Computed values

Calculations on the band of the antisymmetric C-H stretch of CH3 bonded to N (the higher in wavenumber of 2 such; 3 modes per cell) at the reacting site after the step N-H* + Hf(NEtMe)4 → N-Hf(NEtMe)3* + HNEtMe on NH2/H-terminated Si(100)-(2×1) (one of each per dimer, all NH2 on the same side of the dimer row) (lateral cell size 1.2 nm²) with rev-vdW-DF2 (remark: the product may have lower forms) yield an intensity-weighted average harmonic wavenumber of 2975 cm^-1. Calculations on the band of the Si-O stretch of OH bonded to Hf and Si (one mode per cell) at the reacting site after the step O-HfCl3* + MeNH2 → O-HfCl2(NHMe)* + HCl (earlier: HfCl4 binds at O-H and loses Cl as HCl) on α-cristobalite SiO2(101) with 4.9 single silanols per nm² (1.6 nm² cell) with GGA-PBEsol (remark: not checked against measurements; another conformer than in r2SCAN+rVV10; the product may have lower forms; rough, from few k-points) yield an IR intensity per cell summed over both in-plane directions of 150 km/mol. Calculations on a platinum atom occupying a niobium lattice site in trigonal NbLiO3 with r²SCAN (remark: the spin is unsure) yield a local magnetic moment on the Pt atom in charge state 0, within its PAW sphere of 0.36 μ_B and a local magnetic moment on the Pt atom in charge state -2, within its PAW sphere of 0.50 μ_B. With HSE06 on r²SCAN geometries, we obtain for P on N's site at the threading mixed (a+c) dislocation in AlN in P63mc (Burgers vector 1/3⟨11-23⟩, line along [0001], glide plane (1-100), lowest core structure found, one defect per 10.0 Å of line) (remark: the same calculation in r2SCAN missed its lab check in Si; may not be converged with the cell's size) a defect–dislocation interaction energy, attraction counted as positive, Fermi energy 1.35 eV above the valence band edge of 5.20 eV and a defect–dislocation interaction energy, attraction counted as positive, Fermi energy 4.15 eV above the valence band edge of 4.46 eV. With HSE06 (relaxed in HSE06) + transition-state theory with r²SCAN prefactors, we obtain for H_i in a-In-Ga-Mg-O (In:Ga:Mg = 1:1:1) (154-atom supercell, sample 2) (remark: a learned potential made the glass; the activation energy is too high, to judge by measurements on In-Ga-Zn oxides) a log10 of the defect diffusion coefficient in cm²/s for charge state +1 at 100 °C of -15.0, a log10 of the defect diffusion coefficient in cm²/s for charge state +1 at 200 °C of -12.4, a log10 of the defect diffusion coefficient in cm²/s for charge state +1 at 300 °C of -10.8 and a log10 of the defect diffusion coefficient in cm²/s for charge state +1 at 400 °C of -9.6. With r²SCAN+rVV10//rev-vdW-DF2, we obtain for the reaction Ru(tmm)(CO)3* → Ru(tmm)(CO)2* + CO* on Ru(10-15) precovered with 8.9 NH per nm² (1.69 nm² cell, tmm: trimethylenemethane) (remark: the same calculation in rev-vdW-DF2 missed its lab check on clean surfaces' barriers) an activation barrier relative to the adsorbed reactant of 0.09 eV and a TS energy vs. gas-phase reactant of -2.22 eV. With r²SCAN, we obtain for an O atom (bonded to 3 In; 3.24 Å from the defect) at an O vacancy (charge 0; the missing O was bonded to 3 In and 1 Ga; nearest metals In at 1.6 Å, In at 2.0 Å, Ga at 2.4 Å, In at 2.4 Å and In at 3.7 Å) in a-In-Ga-O (cation ratio In:Ga = 1:1) (remark: such values missed their lab check; a learned potential made the glass) an oxygen-17 quadrupolar coupling C_Q of 5.21 MHz and a quadrupolar asymmetry parameter η_Q of 0.40. With r²SCAN, we obtain for rocksalt-structured AlN with 8.33% of its cation sites taken by Be and 8.33% by Hf (unstressed, disorder represented by a single Al40Be4Hf4N48 quasirandom cell) (remark: not checked against measurements) a lattice parameter a of 4.096 Å. With r²SCAN on r²SCAN+rVV10 geometries, we obtain for WSe2 (2H polytype, P63/mmc) containing 3.2×10²⁰ Cl atoms per cm³ on 1% of its Se lattice sites (bulk layered structure, periodically repeated neutral impurities, r2SCAN+rVV10 lattice of the pure host, spin-orbit coupling not included) (remark: not checked against measurements) an E_C at 0.25 of K→H minus E_CBM (undoped host) of 0.255 eV, a change upon doping in the energy offset from the CBM of the conduction valley at fractional position 0.25 on the path from K to H of 0.011 eV, an undoped-host depth of the valence-band extremum at K below the valence-band edge of 0.225 eV and a variation with doping of the valence-band valley depth at K below the VB maximum of -0.004 eV. With GGA-PBEsol, we obtain for Mg/Si co-substituted wurtzite AlN with cation-site fractions of 16.7% Mg and 16.7% Si ((0001)-oriented film at 0% epitaxial strain, biaxial, one Al32Mg8Si8N48 special quasirandom structure, uniform switching through the hexagonal layered (h-BN-type) phase) (remark: not checked against measurements) a ferroelectric switching barrier of 395.2 meV per formula unit, an E_reversed − E_initial (dopants fixed in place) of 0.8 meV per formula unit and a spontaneous polarisation along c, taken as half the switched charge of 133.3 μC cm⁻². Calculations on a surface W atom (bonded to H and 10 W, and to 2 C of the adsorbate; 0.1 Å above the adsorbate-free surface's top heavy atom) beside the adsorbed product of the step Et* → CH2=CH2* + H* (earlier: Et is adsorbed alone) on clean (110) surface of tungsten (θ = 0.88 nm⁻²) with r²SCAN ΔSCF on r²SCAN+rVV10 geometries (remark: its lab check passed, but had no case like this; the product may have lower forms) yield a W 4f7/2 core-level binding energy (CLBE, Fermi-level reference, aligned to one measured peak) of 31.39 eV, a XPS chemical shift of W 4f7/2 from the substrate component of 0.00 eV, a W 4f7/2 XPS shift due to initial-state effects, measured from the substrate's own peak of 0.13 eV and a W 4f7/2 final-state shift vs. the substrate line of -0.13 eV. Calculations on an O atom (neighbours Ga at 1.79 Å (which has 4 O), Zn at 1.92 Å (4 O), Zn at 1.97 Å (4 O); 2.52 Å from the defect) at an O vacancy holding one H (charge -1; as H on metal; the missing O was bonded to 2 Ga and 1 Zn; nearest metals Ga at 1.2 Å, Ga at 1.8 Å, Zn at 2.1 Å, Ga at 3.4 Å and Ga at 3.7 Å) in a-Ga-Zn-O (cation ratio Ga:Zn = 1:1) with r²SCAN (remark: not checked against measurements; a learned potential made the glass; metals trap two of the electrons; without the cell's charged background, about 0.2 eV higher per unit of positive charge; with the core hole its sign may differ) yield an initial-state O 1s core-level binding energy shift relative to the O average in the defect-free film of -0.28 eV and an initial-state O 1s core-level binding energy shift relative to the same atom in the defect-free structure of -0.83 eV.